* hydrolytic cleavage of the indium–phosphorus bond of the InP model compound In(OH)<sub>2</sub>(H<sub>2</sub>O)-PH<sub>2</sub> by H2O in an aqueous medium, no extra explicit H2O, [etchant] = 1 M, hydrolytic pathway: ωB97M-V/SMD//B3LYP-D4 (remark: this method missed its lab check; the change with temperature is unreliable; the metal has fewer neighbors than in many solids, so may react far more easily than its film; the metal may hold too few waters; ωB97M-V's barriers on metals are below measured ones) Gibbs energy of activation at 80 °C taken as the largest increase from the reactants or any preceding minimum 115.9 kJ/mol, log10 of the Eyring rate constant per bond (s⁻¹) in pure water at 80 °C -4.3, Gibbs energy of activation at 160 °C taken as the largest increase from the reactants or any preceding minimum 124.8 kJ/mol, log10 of the Eyring rate constant per bond (s⁻¹) in pure water at 160 °C -2.1
* the reaction BH3* → BH2* + H* on Ru(0001) precovered with 6.9 Cl per nm², 1.02 nm² cell: harmonic transition-state theory on RPBE//rev-vdW-DF2 (remark: the saddle has no imaginary mode on a rigid slab; any barrier to entering the layer is left out; the saddle is mainly another motion than the bond's breaking) common logarithm of the reaction probability per surface collision from the gas phase at 300 °C, layer blocking not included 0.0
* gas-phase ligand exchange NiCl2 + SiH3N(CH3)2 → Ni(N(CH3)2)Cl + SiH3Cl: ωB97X-D3(BJ) Δ‡S at 298 K and 1 bar (triplet path, vs. separated reactants) -167.4 J/(mol K), ΔE<sub>ZPE</sub> (triplet TS minus separated reactants) 4.3 kJ/mol
* hydroxylated monoclinic HfO<sub>2</sub>(-111) surface (2.3 terminal OH/nm², 2.3 bridging OH/nm²), surface Hf atom (bonded to 6 O, and to N of the adsorbate; 1.8 Å below the adsorbate-free surface's top heavy atom; one of 2 alike) beside the adsorbed product of the step O-H* + Ga(NMe2)3 → O-Ga(NMe2)2* + HNMe2, coverage 0.76 × 10¹⁴ cm⁻²: r2SCAN ΔSCF on r2SCAN+rVV10 geometries (remark: its lab check passed, but had no case like this; its calibration, in a metal, may not carry over; the product may have lower forms; less sure for a transition metal in a compound) Hf 4f7/2 BE (vs. E<sub>vac</sub> of the adsorbate-free surface, one-point calibration to experiment) 21.42 eV
* monoclinic zirconia, Ta-for-Zr substitution paired with the O self-interstitial, charge 0, spin 1/2, about C1 symmetry, nucleus: Zr with 8 O at 2.05 to 2.39 Å, 2.19 Å from the atom with the most spin: HSE06 (remark: this charge is never the stable one; the isotropic part is numerically unsure by about 3 MHz; the isotropic part lacks core polarization) ⁹¹Zr principal hyperfine coupling constant of smallest magnitude 11.5 MHz, ⁹¹Zr principal hyperfine coupling constant of intermediate magnitude 12.5 MHz, ⁹¹Zr principal hyperfine coupling constant of largest magnitude 13.5 MHz
* α-cristobalite SiO<sub>2</sub>(101) with 4.9 single silanols per nm², after adding 2.5 HF per nm², one impact of a neutral 50 eV Ar atom, 0° incidence (along the normal), aimed 0.1 Å from the top Si atom, passing an F 0.4 Å above the top at 0.65 Å and an Si 1.1 Å below the top at 0.10 Å, slab temperature 0 K: r2SCAN molecular dynamics (remark: the total energy wasn't well conserved; an atom too slow to escape was removed all the same; one trajectory, not a mean) kinetic energy of the atoms remaining in or on the target in the last MD frame (566 fs) 4.08 eV, net potential energy gained by the end of the 566 fs simulation 9.21 eV, cumulative energy removed by heat-bath damping at the end of the run (t = 566 fs) 34.93 eV
* reaction Si2H6* → 2 SiH3* on Rh(111) precovered with 1.3 hfac per nm², 1.57 nm² cell, hfac: hexafluoroacetylacetonate: rev-vdW-DF2 (remark: this method missed its lab check on clean surfaces' barriers; it may split as it lands; the path may rise further; only an estimate, as no saddle converged; further bonds break past the saddle) intrinsic activation energy of the surface step, from the adsorbed reactant 0.10 eV
* amorphous In-Ga-Zn oxide (In:Ga:Zn = 3:1:1), Ga atom (with a share of the trapped electrons; neighbours O at 1.87, 1.91 and 1.95 Å; nearest metal In at 2.63 Å; 1.64 Å from the defect) at an O vacancy with one H 4.0 Å away (charge -1; as H on metal; the missing O was bonded to 2 In and 2 Zn; the metals nearest to the vacant site are Ga at 1.6 Å, In at 1.6 Å, Zn at 2.1 Å, Ga at 3.2 Å and Zn at 3.4 Å): r2SCAN (remark: such values missed their lab check; a learned potential made the glass; it may ionize in a larger cell; metals trap two of the electrons, and in HSE06 such forms are almost never as stable as charge +1) C_Q (e²qQ/h) of ⁷¹Ga -18.5 MHz, asymmetry parameter of the nuclear quadrupole interaction 0.61
* amorphous Al<sub>2</sub>O<sub>3</sub> with 7.2 F atoms/nm², O atom (bonded to C, and to Al of the surface) of intact adsorbed hexafluoroacetylacetone (enol), coverage 0.90 × 10¹⁴ cm⁻²: PBEsol ΔSCF on r2SCAN+rVV10 geometries (remark: not checked against measurements; one small patch, and a learned potential made the glass; the surface is metastable, as it has a lower form) ΔE<sub>B</sub>(O 1s) vs. O bonded to C in gas-phase Hhfac 0.35 eV
* wurtzite gallium nitride, Cd-for-Ga substitution paired with a Zn-for-Ga substitution, spin magnetic moments of 1 and 0 μB in charge states -1 and -2, respectively, metastable in charge state -2: r2SCAN (remark: the pair isn't bound at some charges; such values missed their lab check) spectral width of the emission at T = 0 K (e⁻ capture, initial q = -1) 0.34 eV, photoluminescence linewidth at 0 K for recombination of a valence-band hole with the defect in charge state -2 0.31 eV
* acid hydrolysis of the Si-C bond of Si(OH)<sub>3</sub>-CF<sub>3</sub> by H<sub>3</sub>O⁺ in water (cluster model of an as-deposited or plasma-treated low-k film), 3 added explicit waters, c(etchant) = 1 mol/L, associative path instead of the lowest path located: ωB97M-V/C-PCM//B3LYP-D4 (remark: this method missed its lab check; probably too high, as the hydronium must stay beside the bond) Gibbs energy of activation at 25 °C taken as the largest increase from the reactants or any preceding minimum 181.3 kJ/mol
* hafnium silicate [I4<sub>1</sub>/amd], N-for-O substitution paired with a N-for-O substitution, charge -1, spin 1/2, about C1 symmetry, nucleus: O with 1 Si at 1.63 Å and 2 Hf at 2.12 to 2.25 Å, 2.81 Å from the atom with the most spin: PBEsol on HSE06 geometries (remark: this charge is never the stable one; the sign means little, as η is near 1) e²qQ/h for ¹⁷O -2.38 MHz
* a shorted capacitor of polar (Pca21) Hf0.5Zr0.5O2 (001) between RuAl(110) electrodes, 8 cation planes thick, ordered alloy, CsCl-type RuAl strained to fit the film, abrupt single-domain model, polarization counted from cubic fluorite, with 1 O removed for each outermost cation at its top interface, polarized away from the top interface: TASK on r2SCAN+rVV10 geometries (remark: not checked against measurements) electron barrier shift ΔΦ<sub>e</sub> at the upper interface (nonstoichiometric minus stoichiometric) -0.14 eV
* an extra Mn atom in amorphous HfO2, Fermi level at mid-gap: PBEsol on r2SCAN geometries (remark: not checked against measurements; a learned potential made the glass; this method may prefer other sites) charge state with the lowest formation energy 2 e
* (2×1) Si(100) with H on every dimer atom, one each, etch step Cl(g) → Cl (on its neighbour Si), with the surface's Si-Si parted (the first reaction of Cl• near the Si-Si back bond of (*Si)2(*SiH)SiCl), cell area 1.18 nm²: r2SCAN+rVV10 (remark: its electronic state is in doubt; the etchant has already bound at the start; the path was followed in a higher electronic state; the saddle may be that of another motion) ZPE correction to E<sub>a</sub>, referenced to the start of the path -0.03 eV
* loss of one H atom from adsorbed H<sub>2</sub>O to the Mo(110) surface, leaving OH* and H*, at a N(CH<sub>3</sub>)<sub>2</sub> precoverage of 4.5 per nm², A = 1.12 nm²: RPBE//rev-vdW-DF2 (remark: the layer rearranges into a higher form than its reference, and a lower one may exist; the reactant is unbound in this method, so this means little) intrinsic activation energy of the surface step, from the adsorbed reactant 0.61 eV